First-principles data

formula, symmetry, system, method, remark, result
monoclinic (P21/c) HfO2 with Sc on 9.38% of the cation sites and P on 9.38% of the cation sites, -, "stress-free, one quasi-random Hf26Sc3P3O64 cell", r²SCAN+rVV10, -, effective coordination number of Sc 5.9; average length of bonds to Sc 2.106 angstrom; effective coordination number of Hf 6.3; average length of bonds to Hf 2.108 angstrom; effective coordination number of P 4.5; average length of bonds to P 1.629 angstrom
M-phase (P21/c) HfO2 (-111) film with 5 layers of metal ions and vacuum on both sides, -, with 1 × (3 O replaced by 2 N) on each face per 44 Å² cell, r²SCAN+rVV10, not checked against measurements, "relative change in interlayer spacing from the bulk value for cation layers 1 and 2 (layer 1 at the surface, mean of the two faces) -1.3 %; relative change in interlayer spacing from the bulk value for cation layers 2 and 3 (layer 1 at the surface, mean of the two faces) 0.4 %"
bare Mo(110), -, "MoCl5 adsorbed on a full inhibitor layer of trimethoxy(propyl)silane (bound by Si(nPr)(OMe)3 → SiC5H13O2* + CH2O* + ½ H2; 2.0 per nm²), 1.54 nm² cell", rev-vdW-DF2//r²SCAN+rVV10, "not checked against measurements; the adsorbed precursor is ionized, so this holds only at about one per cell", ΔE_ads for the molecularly adsorbed state (negative = stable) -1.77 eV
reactant complex of the gas-phase oxygen transfer Co(CO)3 + N2O → CoO(CO)3 + N2, -, doublet, ωB97X-D3(BJ), spin-contaminated, S − S(separated reactants) at 298 K and 1 bar -127.9 J/(mol K); Co–N distance for the extra bond between the two reactants 1.99 angstrom; Mayer bond order of the additional Co–N bond between the two reactants 0.27; Σq_Hirshfeld (atoms of reactant 1) -0.10 e; sum of atomic spin populations over the first reactant 0.98
surface reaction CH3CHOH_ads → CH2CHOH_ads + H_ads on single-crystal W(110), -, -, RPBE//rev-vdW-DF2, not checked against measurements, reaction energy with each species adsorbed separately -0.49 eV
near-interface hydrogen interstitial in SiO2/Si(001) model 2, -, "0.1 Å into the Si from interface 2, bonded to 2 Si at charge +1, bonded to 1 Si at charge -1", r²SCAN, one site in one model; one charge is only metastable; the same calculation in HSE06 missed its lab check, Fermi energy relative to the Si VBM at which charge states 0 and -1 are equally stable 0.93 eV
decomposition of adsorbed cyclo[CH2CH2CH2CH2CH2CH2CH2CH] to adsorbed cyclo[CH2CH2CH2CH2CH2CH2CHCH] and adsorbed H on Si-terminated IrSi(011) (cell axes b < a < c), -, -, harmonic transition-state theory on rev-vdW-DF2, this method missed its lab check on barriers, "log₁₀ of the forward rate constant k_f (s⁻¹) at 200 °C 4.4; log₁₀ of the forward rate constant k_f (s⁻¹) at 300 °C 6.0; log₁₀ of the forward rate constant k_f (s⁻¹) at 400 °C 7.1; log10 of the site-normalized backward rate constant in s⁻¹ at unit coverages, 300 °C 7.3"
methylated amorphous SiO2 with 2.8 Si-CH3/nm² and 1.4 OH/nm² (model of SiOCH), -, "reaction O-H* + Ru(C6H6)(chd) → O-Ru(C6H6)(chd·H)* (Ru(C6H6)(chd) = (benzene)(1,3-cyclohexadiene)ruthenium) at a full inhibitor layer of acetic acid (bound by AcOH + OH* → C2H3O2* + H2O; 0.7 per nm²), 1.45 nm² cell", r²SCAN+rVV10, "not checked against measurements; a spectator ligand has slipped on or left its metal; from a constrained structure, not a true saddle; one patch of a glass that a learned potential made; the slab may have a lower form", "transition-state energy relative to the separated reactants 1.55 eV; E_TS − E_IS, with the adsorbed state as initial state (IS) 2.15 eV; shift of the transition-state energy by the inhibitor, inhibited less uninhibited surface, each at its best site 1.35 eV"
gas-phase ion-pair dissociation e⁻ + TaHF → TaH⁺ + F⁻ + e⁻, -, -, r²SCAN-D4//ωB97X-D3(BJ), not checked against measurements; a ground state's spin is unsure, 0 K thermochemical limit for the reaction 10.44 eV
single Co adatom on the Co_0.75Ge_0.25 surface alloy on Co(0001) (alloyed in the top layer only), -, -, RPBE, not checked against measurements; the added element's arrangement is assumed, minimum activation energy for surface diffusion by hopping 0.395 eV; activation energy for adatom exchange with a surface atom 0.918 eV
rock-salt TaN(111)–fcc Rh(111) boundary where TaN ends in a plane of Ta atoms, -, "listed from the bottom up, matched at 3:4 surface cells, strained by up to 0.1%, each crystal's close-packed rows turned from the last one's by 30°", PBEsol + Landauer transport, the same calculation in r2SCAN missed its lab check on sharp joins of pure metals; an idealized interface, ASR (area-specific resistance) 0.934 fΩ m²; mode-averaged reflection probability of electrons injected from the bottom TaN electrode 59.3 %; average reflection probability R for electrons incident from the upper Rh side 68.8 %; specific Landauer conductance (per unit area) 0.6859 ×10¹⁵ S/m²
amorphous-phase Ga2O3, -, "Ga atom (bonded to 4 O; 3.39 Å from the defect) at interstitial H (charge +1; as a hydroxyl; nearest metals Ga at 2.4 Å, Ga at 2.5 Å, Ga at 3.0 Å, Ga at 3.3 Å and Ga at 3.4 Å)", HSE06 on r²SCAN geometries, such values missed their lab check; a learned potential made the glass, C_Q (e²qQ/h) of ⁷¹Ga 21.9 MHz
wurtzite Zn0.67Mg0.33O with Zr on 2.08% of the cation sites and compensating vacancies on 2.08% of the cation sites, -, "stress-free, one quasi-random Zn30Mg16ZrO48 cell, single domain", LDA, not checked against measurements, elastic stiffness coefficient c11 (Voigt notation) 202 GPa; elastic stiffness coefficient c12 (Voigt notation) 124 GPa; elastic stiffness coefficient c13 (Voigt notation) 109 GPa; elastic stiffness coefficient c33 (Voigt notation) 147 GPa; elastic stiffness coefficient c44 (Voigt notation) 42 GPa
HfO2/GaAs(001) stack (Ga-terminated substrate), -, mean line of the regular As atoms inside the GaAs in a stack, PBEsol ΔSCF on HSE06 geometries, one small model of the interface, "As 3d ΔBE, solid (vs. GaAs VBM) minus AsH3 gas (vs. vacuum level) -7.88 eV"
V_O near the interfaces of a Hf0.5Zr0.5O2/SiO2 bilayer on Si(001), -, "2.8 Å into the amorphous Hf0.5Zr0.5O2 from interface 3, the second interface of SiO2 with Hf0.5Zr0.5O2, at a site bonded to 1 Hf + 3 Zr", HSE06, one site in one model; a metastable level; this method missed its lab check, "ε_vert(+1→0) − E_V(Si) 1.25 eV; Franck-Condon relaxation energy in charge state 0 after the vertical transition from +1 0.93 eV; 1D configuration coordinate offset ΔQ, charge states +1/0 3.4 amu^½ Å"
wurtzite AlN with B on 4.17% of the cation sites, -, "(0001) film at +1% biaxial strain, one quasi-random Al46B2N48 cell", r²SCAN+rVV10, -, average Z*_Born(Al) for directions perpendicular to c 2.53 e; average cc component of the Born effective charge tensor of Al 2.71 e; average Z*_Born(B) for directions perpendicular to c 2.42 e; average cc component of the Born effective charge tensor of B 2.31 e; average Z*_Born(N) for directions perpendicular to c -2.53 e; average cc component of the Born effective charge tensor of N -2.69 e
"Si(100)-(2×1) slab fully Br-capped at the dimers, one Br per dimer atom", -, "etch step (*Si)2SiBr2 → the surface without it + SiBr2(g) (SiBr2 leaving; once the site has reacted with 1 HBr), 1.18 nm² cell", transition-state theory on HSE06-D3(BJ)//r²SCAN+rVV10 with a ωB97M-V cluster correction, r2SCAN+rVV10 missed its lab check on barriers; includes the strain of a crowded layer; the products lie above the transition state, log10(k [s⁻¹]) of the activated step at 25 °C -19.7; log10(k [s⁻¹]) of the activated step at 250 °C -5.2; log10(k [s⁻¹]) of the activated step at 600 °C 2.6
BSG oxide with a 4:15 B-to-Si atomic ratio (simulation cell Si30B8O72), -, "reaction Si-O + H2O → Si-OH + H-O of one molecule with one Si-O bond, at one 1.62 Å bond picked as typical, with the attacked Si bonded to 4 O, and the leaving O to 2 Si at an angle of 136° to the bond", transition-state theory on r²SCAN+rVV10, "not checked against measurements; the glass is a bond-switching model; the highest of 2 saddles; rough, as the saddle's unstable mode wasn't resolved; no tunnelling or back reaction", "log10 of the attempt frequency in s⁻¹ at 900 °C, including the zero-point energy factor 12.3"
interstitial O2 molecule in a-InZnO with In:Zn = 1:3, -, "at a site beside a void where it rests at charge 0 as a triplet O2 molecule, with O bonded to no metal, and O bonded to Zn at 2.47 Å", HSE06, "a learned potential made the glass; not checked against measurements, and a related check on crystals missed; one site in one model; includes a lasting rearrangement of the glass", effective correlation energy U_eff 0.30 eV
Pca2_1 ZrO2(001) ferroelectric capacitor with CoAl(110) top and bottom electrodes in short circuit, -, "8 cation planes thick, CsCl-type CoAl strained to fit the film, abrupt single-domain model, polarization counted from cubic fluorite, at the interface that the polarization points toward", r²SCAN+rVV10, not checked against measurements; the electrode is strained by up to 6.5%; the film reconstructed here, areal density of Zr(film)–Co(electrode) contacts 20.0 per nm²; min. contact length (film Zr to electrode Co) 2.76 angstrom; average Zr(film)–Co(electrode) bond length 3.11 angstrom; areal density of Zr(film)–Al(electrode) contacts 20.0 per nm²; min. contact length (film Zr to electrode Al) 2.81 angstrom; average Zr(film)–Al(electrode) bond length 3.12 angstrom
reactant complex of the gas-phase reaction Al(CH3CH(CH3)O)(CH3)2 + Si(OH)(NH2)3 → Al(OSi(NH2)3)(CH3)2 + CH3CH(CH3)OH, -, singlet; second reactant: a molecular model of a silanol on nitride; surface modeled: silicon nitride, PW6B95-D3(BJ)//ωB97X-D3(BJ), not checked against measurements, 298 K enthalpy referenced to the isolated reactants -126.4 kJ/mol
melt-quenched amorphous InGaZnO4 (quench rate 3 K/ps), -, "O atom (bonded to 1 Ga and 3 Zn; 2.93 Å from the defect) at an O vacancy (charge 0; the missing O was bonded to 2 Ga and 2 Zn; nearest metals Ga at 1.5 Å, Zn at 1.8 Å, Zn at 1.9 Å, Ga at 2.4 Å and Zn at 3.5 Å)", r²SCAN, such values missed their lab check; a learned potential made the glass, ¹⁷O quadrupolar coupling constant C_Q -3.90 MHz; electric-field-gradient (EFG) asymmetry η 0.14
SiH adsorbed on Ni/Si-terminated NiSi(111), -, -, rev-vdW-DF2, this method missed its lab check, formation energy relative to SiH4(g) and H2(g) -1.02 eV
"polar orthorhombic (Pca2_1) ZrO2, Sn on 6.25% of cation sites, uncompensated O vacancies on 1.56% of O sites", -, "stress-free, one quasi-random Zr30Sn2O63 cell", HSE06, not checked against measurements, Hill-averaged bulk modulus 184 GPa; polycrystalline shear modulus in the Hill approximation 98 GPa
anatase titanium dioxide, "I41/amd, #141", "vanadium-for-titanium substitution, in its lowest form at each charge", HSE06, not checked against measurements, "V_rel (q = -1, E_F = VBM) 1.4 Å^3; relaxation volume ΔV_rel of the -1 charge state, Fermi energy at the conduction band edge 1.6 Å^3"
rutile SnO2, P42/mnm, "Er on Sn's site, charge -1, no free-carrier scattering, 1e20 defects/cm³, averaged over directions", PBEsol (partly with r²SCAN force constants) + T-matrix and Boltzmann transport, the same calculation in r2SCAN missed its lab check on dopants that give free carriers; the defect's scattering is probably a little low, lattice thermal conductivity κ_L at 200 K 44.4 W/(m·K); lattice thermal conductivity κ_L at 400 K 22.3 W/(m·K); lattice thermal conductivity κ_L at 600 K 14.8 W/(m·K)
gaseous Zn(NEtMe)2, -, name: bis(ethylmethylamido)zinc, ωB97M-V//ωB97X-D3(BJ), -, N 2p character of the orbital vacated on vertical ionization 75 %; H 1s character of the orbital vacated on vertical ionization 18 %; RMS radius of the orbital vacated by vertical ionization 1.5 angstrom
trifluoroacetylacetone (enol) adsorbed on bare TiN(100), -, "coverage 0.86 per nm², intact", r²SCAN+rVV10, "at best metastable, as a reacted form is lower in r2SCAN+rVV10", "Bader charge on the adsorbate (net, positive for electron loss) -1.29 e; ΔΦ_ads 0.91 eV"
N (interstitial) at the (111) Al3Sc // (0001) Ti coincidence interface, -, "one solute atom per 0.87 nm², matched at 1:4 surface cells, rotated by 0°, Ti strained by -1.6% and -1.6%", PBEsol, "not checked against measurements; an idealized interface, with no sites tried inside the Ti", "E_seg at the most stable site, relative to a bulk Al3Sc interstitial site (negative = bound) -1.66 eV"
the reaction SiH3Cl* → SiH3* + Cl* on Co/Si-terminated CoSi(100), -, -, rev-vdW-DF2, this method missed its lab check; it probably has a faster way to split, "forward activation barrier from the adsorbed reactant 0.40 eV; apparent activation barrier, referenced to the gas-phase reactant -1.17 eV"
vitreous Si4O5N2, -, "one CH4 molecule, at one cell's bottleneck, in a ring of 6 Si, 1 N and 5 O atoms, centred 2.07 Å from the nearest atom of the undisturbed glass, closest contact H to O 1.82 Å, at the transition state", r²SCAN+rVV10, a learned potential made the glass, atoms-in-molecules (AIM) net molecular charge 0.00 e; maximum intramolecular bond distance 1.097 angstrom; maximum atomic displacement of the glass 0.41 angstrom; strain energy E_strain of the host glass 1.23 eV
"reaction Si(OH)3-OSn(OH)3 + H2O assisted by H3PO4 (aqueous Si–O cleavage, Sn silicate cluster model)", -, "3 further explicit waters, etchant at 1 mol/L, associative path", ωB97M-V/SMD//B3LYP-D4, "this method missed its lab check; includes the metal's uptake of water; the metal may hold too few waters; forms with a further bridge, which can be much lower, were left out", Gibbs free energy of the fourth transition state (Si-O bond cleavage) relative to the separated reactants at 25 °C 8.1 kJ/mol; Gibbs free energy change from the separated reactants to the product complex at 25 °C -56.1 kJ/mol